First-principles data

We ran PBEsol with ACBN0's U's on calcite-type VBO₃ and found that its bandgap calculated with ACBN0 is 0.44 eV. When tetragonal BiOI (P4/nmm, #129) is calculated with PBEsol with ACBN0's U's, the bandgap calculated with ACBN0 is 2.11 eV. In the lab, it shows a band gap of 1.8 eV. When wolframite TaInO₄ is calculated with PBEsol with ACBN0's U's, the bandgap calculated with ACBN0 is 5.56 eV.